Calculated properties

We ran r²SCAN on an O atom (bonded to 2 In, 1 Ga and 1 Zn; 2.94 Å from the defect) at an O vacancy holding two H (charge +2; as one H on metal and a hydroxyl; the missing O was bonded to 2 In and 2 Zn; nearest metals In at 1.9 Å, In at 2.1 Å, Zn at 2.4 Å, Zn at 3.1 Å and Ga at 3.6 Å) in a-InGaZnO4 (low density, 5.53 g/cc) (remark: such values missed their lab check; a learned potential made the glass; the sign means little, as η is near 1) and found that its ¹⁷O NMR quadrupolar coupling parameter C_Q is 2.75 MHz and its electric-field-gradient (EFG) asymmetry η is 0.99.